Simulation summary

Calculations on interstitial O near the interface of Al2O3 on As-terminated In0.5Ga0.5As(001) (3.1 Å into the In0.5Ga0.5As from interface 1, the upper As-terminated (001) face of In0.5Ga0.5As against Al2O3, bonded to 1 As + 1 Ga at charge 0, bonded to 1 Al + 1 Ga at charge -2) with HISS (remark: one site in one model; shallow levels aren't counted; its depth differs with its charge) yield a stable charge with the Fermi level at the VBM of In0.5Ga0.5As of 0.00 e and a stable charge with the Fermi level at the CBM of In0.5Ga0.5As of -2 e.